Nb<sub>2</sub>PtGa in #47 / DFT (r2SCAN) / 4d orbital population per Nb atom (occupied states): 4.3 / mean energy of the filled niobium 4d states measured from the Fermi level: -2.45 eV / 5d orbital population per Pt atom (occupied states): 8.8 / mean energy of the filled platinum 5d states measured from the Fermi level: -4.19 eV / 4s orbital population per Ga atom (occupied states): 1.0 / mean energy of the filled gallium 4s states measured from the Fermi level: -7.27 eV
ScMgIrSn in F-43m / DFT (r2SCAN) / 3d orbital population per Sc atom (occupied states): 2.2 / occupied Sc 3d band center relative to the valence band maximum: -1.98 eV / 5d orbital population per Ir atom (occupied states): 8.2 / occupied Ir 5d band center relative to the valence band maximum: -2.64 eV / 5s orbital population per Sn atom (occupied states): 1.4 / occupied Sn 5s band center relative to the valence band maximum: -8.63 eV
HfFe<sub>4</sub>Sb in #216 / DFT (r2SCAN) / 5p orbital population per Sb atom (occupied states): 3.7 / mean energy of the filled antimony 5p states measured from the Fermi level: -4.66 eV
Ca<sub>2</sub>LaNi<sub>2</sub>Pt<sub>7</sub> in #166 / DFT (r2SCAN) / 5d orbital population per La atom (occupied states): 2.2 / mean energy of the filled lanthanum 5d states measured from the Fermi level: -3.36 eV / 4f orbital population per La atom (occupied states): 0.2 / mean energy of the filled lanthanum 4f states measured from the Fermi level: -2.22 eV / 3d orbital population per Ni atom (occupied states): 8.8 / mean energy of the filled nickel 3d states measured from the Fermi level: -1.70 eV
La<sub>5</sub>Ti<sub>2</sub>O<sub>12</sub> in #12 / DFT (r2SCAN) / 2p orbital population per O atom (occupied states): 4.8 / mean energy of the filled oxygen 2p states measured from the Fermi level: -1.51 eV
lithium vanadium disulfide (LiVS<sub>2</sub>) in #164 / DFT (r2SCAN) / 3d orbital population per V atom (occupied states): 3.7 / mean energy of the filled vanadium 3d states measured from the Fermi level: -2.16 eV / 3p orbital population per S atom (occupied states): 4.9 / mean energy of the filled sulfur 3p states measured from the Fermi level: -3.47 eV
SrMgRu2Ge2 in P4mm / DFT (r2SCAN) / 4d orbital population per Ru atom (occupied states): 7.7 / mean energy of the filled ruthenium 4d states measured from the Fermi level: -2.07 eV / 4s orbital population per Ge atom (occupied states): 1.5 / mean energy of the filled germanium 4s states measured from the Fermi level: -8.87 eV / 4p orbital population per Ge atom (occupied states): 3.1 / mean energy of the filled germanium 4p states measured from the Fermi level: -3.03 eV
NiCu<sub>5</sub>Ga<sub>2</sub> in #123 / DFT (r2SCAN) / 3d orbital population per Ni atom (occupied states): 9.0 / mean energy of the filled nickel 3d states measured from the Fermi level: -1.63 eV / 3d orbital population per Cu atom (occupied states): 9.7 / mean energy of the filled copper 3d states measured from the Fermi level: -3.40 eV / 4s orbital population per Ga atom (occupied states): 1.3 / mean energy of the filled gallium 4s states measured from the Fermi level: -7.39 eV